Simulation summary

Within r2SCAN, VMn2Zn (P4/mmm) (remark: doubtful) is found to have a longitudinal wave velocity of the polycrystalline aggregate of 5.097 km s⁻¹, a transverse wave speed c_T in a polycrystalline solid of 3.211 km s⁻¹ and a Debye characteristic temperature from elastic data of 436.8 K.
VRuRhZn (F-43m) was studied in MACE-MPA-0 (machine-learned potential), where its longitudinal wave velocity of the polycrystalline aggregate equals 5.688 km s⁻¹, its transverse wave speed c_T in a polycrystalline solid equals 2.709 km s⁻¹ and its Debye characteristic temperature from elastic data equals 379.9 K.
Within PBEsol, Rb5CuBiSb (R3m) is found to have a longitudinal wave velocity of the polycrystalline aggregate of 2.201 km s⁻¹, a transverse wave speed c_T in a polycrystalline solid of 1.055 km s⁻¹ and a Debye characteristic temperature from elastic data of 103.5 K.
MnCu2Zn6 (C2/m) was studied in r2SCAN (remark: not the ground state), where its longitudinal wave velocity of the polycrystalline aggregate equals 4.392 km s⁻¹, its transverse wave speed c_T in a polycrystalline solid equals 2.054 km s⁻¹ and its Debye characteristic temperature from elastic data equals 290.1 K.
Mg2AlNb6C3 (Cm) was studied in PBEsol (remark: doubtful: it relaxed to a cell whose proportions differ from the given one's by over 8%), where its longitudinal wave velocity of the polycrystalline aggregate equals 6.728 km s⁻¹, its transverse wave speed c_T in a polycrystalline solid equals 3.984 km s⁻¹ and its Debye characteristic temperature from elastic data equals 530.7 K.
KRb2Tl3I6 (C2/m) was studied in PBEsol (remark: doubtful: it relaxed to a cell whose proportions differ from the given one's by over 8%), where its longitudinal wave velocity of the polycrystalline aggregate equals 2.121 km s⁻¹, its transverse wave speed c_T in a polycrystalline solid equals 1.103 km s⁻¹ and its Debye characteristic temperature from elastic data equals 104.2 K.
HfSc5Ru4Ni2 (I4/mmm) was studied in PBEsol, where its longitudinal wave velocity of the polycrystalline aggregate equals 5.508 km s⁻¹, its transverse wave speed c_T in a polycrystalline solid equals 2.952 km s⁻¹ and its Debye characteristic temperature from elastic data equals 391.5 K.
Within PBEsol, Rb2KNaCu2As2 (Pm) is found to have a longitudinal wave velocity of the polycrystalline aggregate of 2.882 km s⁻¹, a transverse wave speed c_T in a polycrystalline solid of 1.488 km s⁻¹ and a Debye characteristic temperature from elastic data of 164.2 K.
Mg2Cd2HgSeTe4 (C2) was studied in PBEsol, where its longitudinal wave velocity of the polycrystalline aggregate equals 3.296 km s⁻¹, its transverse wave speed c_T in a polycrystalline solid equals 1.572 km s⁻¹ and its Debye characteristic temperature from elastic data equals 164.9 K.
Within PBEsol, CsRb2Ag3BiSb (R3m) is found to have a longitudinal wave velocity of the polycrystalline aggregate of 2.325 km s⁻¹, a transverse wave speed c_T in a polycrystalline solid of 1.280 km s⁻¹ and a Debye characteristic temperature from elastic data of 131.3 K.
Within PBEsol, Nb3V3C4 (Amm2) is found to have a longitudinal wave velocity of the polycrystalline aggregate of 7.871 km s⁻¹, a transverse wave speed c_T in a polycrystalline solid of 4.343 km s⁻¹ and a Debye characteristic temperature from elastic data of 656.3 K.
ZrNbMo2Cr4C4 (I4mm) was studied in PBEsol, where its longitudinal wave velocity of the polycrystalline aggregate equals 7.908 km s⁻¹, its transverse wave speed c_T in a polycrystalline solid equals 4.484 km s⁻¹ and its Debye characteristic temperature from elastic data equals 662.0 K.
Within PBEsol, half-Heusler TiNiGe (F-43m) is found to have a longitudinal wave velocity of the polycrystalline aggregate of 6.443 km s⁻¹, a transverse wave speed c_T in a polycrystalline solid of 3.660 km s⁻¹ and a Debye characteristic temperature from elastic data of 495.9 K.
Within PET-OMat-S (machine-learned potential), BaCaZnIn (F-43m) is found to have a longitudinal wave velocity of the polycrystalline aggregate of 3.133 km s⁻¹, a transverse wave speed c_T in a polycrystalline solid of 1.716 km s⁻¹ and a Debye characteristic temperature from elastic data of 178.7 K.
Within PBEsol, CsRbNiCl5 (Imm2) is found to have a longitudinal wave velocity of the polycrystalline aggregate of 2.600 km s⁻¹, a transverse wave speed c_T in a polycrystalline solid of 1.423 km s⁻¹, a Debye characteristic temperature from elastic data of 152.2 K and a hole effective mass m_h* harmonically averaged over directions of 1.801 m₀.
InAl4As3Sb2 (Cm) was studied in PBEsol, where its longitudinal wave velocity of the polycrystalline aggregate equals 4.854 km s⁻¹, its transverse wave speed c_T in a polycrystalline solid equals 2.704 km s⁻¹ and its Debye characteristic temperature from elastic data equals 302.0 K.
CaLaInGa (F-43m) was studied in MACE-MPA-0 (machine-learned potential), where its longitudinal wave velocity of the polycrystalline aggregate equals 3.630 km s⁻¹, its transverse wave speed c_T in a polycrystalline solid equals 2.019 km s⁻¹ and its Debye characteristic temperature from elastic data equals 221.7 K.
Ca6Sn2O (Fm-3m) was studied in PBEsol, where its longitudinal wave velocity of the polycrystalline aggregate equals 5.134 km s⁻¹, its transverse wave speed c_T in a polycrystalline solid equals 3.253 km s⁻¹ and its Debye characteristic temperature from elastic data equals 361.1 K.
Within MACE-MPA-0 (machine-learned potential), Ba3Pd4Zn4 (I-43m) is found to have a longitudinal wave velocity of the polycrystalline aggregate of 3.213 km s⁻¹, a transverse wave speed c_T in a polycrystalline solid of 1.601 km s⁻¹ and a Debye characteristic temperature from elastic data of 184.6 K.
Within PBEsol, Zr8Pt2InGa5 (I4/mmm) is found to have a longitudinal wave velocity of the polycrystalline aggregate of 4.625 km s⁻¹, a transverse wave speed c_T in a polycrystalline solid of 2.403 km s⁻¹ and a Debye characteristic temperature from elastic data of 303.4 K.
Within PET-OMat-S+D3(BJ) (machine-learned potential), Al5GaN2P3As (Cm) is found to have a longitudinal wave velocity of the polycrystalline aggregate of 7.191 km s⁻¹, a transverse wave speed c_T in a polycrystalline solid of 4.006 km s⁻¹ and a Debye characteristic temperature from elastic data of 518.4 K.
Nb2Pt2Ag3Pd5 (Cm) was studied in PBEsol, where its longitudinal wave velocity of the polycrystalline aggregate equals 4.851 km s⁻¹, its transverse wave speed c_T in a polycrystalline solid equals 2.485 km s⁻¹ and its Debye characteristic temperature from elastic data equals 332.8 K.
Within PBEsol, Na6TeSeH2 (Fm-3m) is found to have a longitudinal wave velocity of the polycrystalline aggregate of 4.312 km s⁻¹, a transverse wave speed c_T in a polycrystalline solid of 2.649 km s⁻¹ and a Debye characteristic temperature from elastic data of 322.9 K.
Within GFN1-xTB (tight binding), zirconium disulfide (ZrS2) (Fd-3m) is found to have a longitudinal wave velocity of the polycrystalline aggregate of 3.565 km s⁻¹, a transverse wave speed c_T in a polycrystalline solid of 1.984 km s⁻¹ and a Debye characteristic temperature from elastic data of 226.0 K.
Within PBEsol, Mn6Co5Ni (Immm) is found to have a longitudinal wave velocity of the polycrystalline aggregate of 6.543 km s⁻¹, a transverse wave speed c_T in a polycrystalline solid of 3.631 km s⁻¹ and a Debye characteristic temperature from elastic data of 537.5 K.
Within r2SCAN, H4NCl (P-43m) is found to have a longitudinal wave velocity of the polycrystalline aggregate of 5.406 km s⁻¹, a transverse wave speed c_T in a polycrystalline solid of 3.040 km s⁻¹ and a Debye characteristic temperature from elastic data of 479.6 K. Experiment gives H4NCl (CsCl type, Pm-3m) a Debye temperature of 268 K (298 K, diffraction, X-ray Debye-Waller factors).
Cs2TaI6 (Fm-3m) was studied in PET-OMat-S (machine-learned potential), where its longitudinal wave velocity of the polycrystalline aggregate equals 1.448 km s⁻¹, its transverse wave speed c_T in a polycrystalline solid equals 0.678 km s⁻¹ and its Debye characteristic temperature from elastic data equals 63.14 K.
La2Al2PbGe3 (P3m1) was studied in PBEsol, where its longitudinal wave velocity of the polycrystalline aggregate equals 3.746 km s⁻¹, its transverse wave speed c_T in a polycrystalline solid equals 1.761 km s⁻¹ and its Debye characteristic temperature from elastic data equals 203.7 K.
NaLiMnBr2Cl2 (Pm) was studied in PBEsol, where its longitudinal wave velocity of the polycrystalline aggregate equals 3.356 km s⁻¹, its transverse wave speed c_T in a polycrystalline solid equals 1.931 km s⁻¹ and its Debye characteristic temperature from elastic data equals 223.2 K.
Y2Ni8InSnAl4 (C2/m) was studied in PBEsol, where its longitudinal wave velocity of the polycrystalline aggregate equals 4.884 km s⁻¹, its transverse wave speed c_T in a polycrystalline solid equals 2.586 km s⁻¹ and its Debye characteristic temperature from elastic data equals 347.2 K.
Within PET-MAD-S 1.6+D3(BJ) (machine-learned potential), Al3In3Ga2P2As6 (Cm) is found to have a longitudinal wave velocity of the polycrystalline aggregate of 4.924 km s⁻¹, a transverse wave speed c_T in a polycrystalline solid of 2.743 km s⁻¹ and a Debye characteristic temperature from elastic data of 315.9 K.
Within HSE06, Ca6CuPd2Au3 (Cmmm) is found to have a longitudinal wave velocity of the polycrystalline aggregate of 3.455 km s⁻¹, a transverse wave speed c_T in a polycrystalline solid of 1.856 km s⁻¹ and a Debye characteristic temperature from elastic data of 215.5 K.